First-principles data

the LaRu<sub>2</sub> (110) [Fd-3m]/Co<sub>2</sub>FeAl (110) [Fm-3m] interface was studied in r²SCAN+rVV10, where its interfacial work of separation equals 3.92 J/m2, its shortest nearest-neighbour distance across the interface equals 2.46 Å and its CPD equals -1.26 eV.